Formula & Space group & Method & Mean linear thermal expansion (1000 K) [ppm/K] & Mean linear thermal expansion (1300 K) [ppm/K] \\
\hline
tetragonal Al₈Fe₄U & I4/mmm & r²SCAN & 12.3 & 12.4 \\